Computed values

r2SCAN+rVV10 predicts that HfTi3Cr3N7 [#107] (remark: not the ground state) has a formation enthalpy of -1.50 eV atom⁻¹.
r2SCAN+SOC gives BaSr2Ca3 [#123] a N(E) within ~0.2 eV of E_F of 1.449 states/eV per atom.
DFT-PBEsol gives Au substituting for Sn in Ti2Sn [P63/mmc] (1 in 12) (remark: doubtful) a substitutional energy of 0.42 eV.
PET-OMat-S (machine-learned potential) gives the (010) surface of Cd4HgS3Te2 [Cm] (4.3 Å film) a specific surface energy of 0.17 J/m2.